DFT results

compound & space group & system & functional & remark & γ$_{surf}$ [J/m²] & observed \\
\hline
(100)-oriented titanium monosilicide surface & Cmmm, orthorhombic & 3.6 Å film & GGA-PBEsol & - & 1.80 & - \\
rhombohedral LaAlO3 & R-3c & (11-20) surface, 8.0 Å film & MACE-MPA-0 (machine-learned potential) & - & 1.13 & - \\
NaTlGeF6 & F-43m & (110) surface, 8.8 Å film & PET-MAD-S 1.6 (machine-learned potential) & - & 0.30 & - \\
(110)-oriented rock-salt lead selenide surface & Fm$\bar{3}$m, cubic & 6.5 Å film & PET-MAD-S 1.6 (machine-learned potential) & - & 0.60 & - \\
(11$\bar{2}$0)-oriented Al$_2$As$_3$Ga$_2$Sb surface & R3m, rhombohedral & 6.2 Å film & GGA-PBE & - & 0.59 & - \\
In2Ga3As5 & Cm & (010) surface, 8.2 Å film & r²SCAN & - & 0.61 & - \\
(101)-oriented InKTe$_2$ surface & I4/mcm, tetragonal & 11.4 Å film & rSCAN & doubtful: it includes the strain energy of another functional's geometry & 0.34 & - \\
bridgmanite (magnesium metasilicate) & Pnma, orthorhombic & (001) surface plane, 7.1 Å film & SevenNet-0+D3(BJ) (machine-learned potential) & - & 1.79 & - \\
(010)-oriented Lu$_2$N$_3$Y surface & Immm, orthorhombic & 7.2 Å film & GGA-PBEsol & doubtful: it includes the strain energy of another functional's geometry & 1.39 & - \\
(11$\bar{2}$0)-oriented AsGaInSb surface & P3m1, trigonal & 4.3 Å film & PET-OMat-S (machine-learned potential) & - & 0.25 & - \\
MnP-type PtGe & Pnma & (010) surface, 7.4 Å film & GGA-PBEsol & - & 1.41 & - \\
(100)-oriented AgCoV surface & Imm2, orthorhombic & 7.5 Å film & GGA-PBE & doubtful & 1.81 & - \\
(001)-oriented B1 gallium nitride surface & - & 12.8 Å film & revPBE+D3(BJ) & - & 1.62 & - \\
(001)-oriented B1 lithium chloride surface & - & 12.8 Å film & LDA & doubtful: it includes the strain energy of another functional's geometry & 0.31 & - \\
(11$\bar{2}$0)-oriented AlAsInP surface & P3m1, trigonal & 4.1 Å film & WC & doubtful: it includes the strain energy of another functional's geometry & 0.58 & - \\
(010)-oriented AlAs$_3$Ga$_2$ surface & Imm2, orthorhombic & 12.1 Å film & r2SCAN+D4 & doubtful: it includes the strain energy of another functional's geometry & 0.82 & - \\
(10$\bar{1}$0)-oriented Al$_3$Lu surface & P6$_3$/mmc, hexagonal & 10.5 Å film & LDA & doubtful: it includes the strain energy of another functional's geometry & 1.38 & - \\
(110)-oriented Fe$_3$Ni$_2$ surface & C2/m, monoclinic & 7.5 Å film & EAM (force field) & - & 1.75 & - \\
(110)-oriented fluorite-type Al$_2$Cu surface & - & 12.2 Å film & PBE+D4 & doubtful: it includes the strain energy of another functional's geometry & 1.67 & - \\
(100)-oriented Hf$_5$N$_6$Nb surface & C2/m, monoclinic & 9.5 Å film & GGA-PBE & doubtful: it includes the strain energy of another functional's geometry & 2.74 & - \\
Cd2Zn3S4Se & R3m & (11-20) surface, 6.0 Å film & LDA & doubtful: it includes the strain energy of another functional's geometry & 0.59 & - \\
(100)-oriented AlGa$_4$Sb$_5$ surface & Imm2, orthorhombic & 8.7 Å film & LDA & - & 0.67 & - \\
(001)-oriented gold surface & - & 4.1 Å film & GGA-PBEsol & - & 1.25 & Au (Fm-3m): mean surface energy 1.41 J/m² (near melting point) \\
Zr2TiN3 & I4/mmm & (110) surface, 6.8 Å film & r²SCAN & doubtful: it includes the strain energy of another functional's geometry & 1.48 & - \\